Compound	Space group	System	Method	Result
YMnCoP2	I-4m2	-	r²SCAN	band centre from the Fermi level (filled shells, P 3p) -5.15 eV
FeNiPt3	C2/c	-	r2SCAN + SOC	magnetic anisotropy constant 1.79 MJ/m³; magnetic anisotropy energy 0.39 meV per magnetic atom; magnetic anisotropy field 5.2 T; magnetic hardness parameter 1.72; bound on the energy product 151 kJ/m³; spin magnetisation 0.87 T
Ba2Bi2O2Se3	C2/m	-	GW (G₀W₀@r2SCAN)	theoretical band gap 2.21 eV
Tl4TeSe4	C2/m	-	r2SCAN+rVV10	mean Bader charge (Tl) 0.47 e; mean Bader charge (Te) 0.90 e; mean Bader charge (Se) -0.70 e
CrVO4	P2/c	-	r2SCAN+U	density 4.81 g/cm³
Co6Ge2B	Amm2	-	r²SCAN	electrons per atom (filled shells, B 2p) 2.8; band centre from the Fermi level (filled shells, B 2p) -4.84 eV
Pu2Ir3Zn	R-3m	-	r²SCAN	mean Bader basin volume (Pu) 18.5 Å³; mean Bader basin volume (Ir) 19.4 Å³; mean Bader basin volume (Zn) 11.5 Å³
Y2FeSi2	Immm	-	r²SCAN	plasma frequency 2.00 eV; rms Fermi velocity 2.71 ×10⁵ m/s; resistivity times mean free path 36.8 ×10⁻¹⁶ Ω m²; lowest plasma frequency 1.66 eV; highest plasma frequency 2.32 eV; resistivity times mean free path along best axis 29.4 ×10⁻¹⁶ Ω m²
TiWN2	P4/mmm	-	r²SCAN	reflectance (450 nm) 79 %; reflectance (550 nm) 88 %; reflectance (633 nm) 90 %; reflectance (650 nm) 90 %
C13H11Cl2NO4	P-1	-	r2SCAN+rVV10	electrons per atom (filled shells, C 2p) 2.6; band centre from the valence band top (filled shells, C 2p) -5.66 eV; electrons per atom (filled shells, H 1s) 0.6; band centre from the valence band top (filled shells, H 1s) -6.14 eV; electrons per atom (filled shells, O 2p) 4.6; band centre from the valence band top (filled shells, O 2p) -4.24 eV
BaMnSn2F8	P-1	119Sn Mössbauer spectrum	r2SCAN+rVV10	isomer shift against CaSnO3 or SnO2 (Sn) 3.81 mm/s; quadrupole splitting (Sn) 1.57 mm/s; field gradient Vzz (Sn) -18.9 ×10²¹ V/m²; field gradient's asymmetry (Sn) 0.08
InHfTe2	P-3m1	-	r2SCAN+rVV10	shear modulus 20.3 GPa; Young's modulus 51.8 GPa; Poisson ratio 0.27; density 7.75 g/cm³; hydrostatic bulk modulus 38.0 GPa; universal anisotropy index 0.44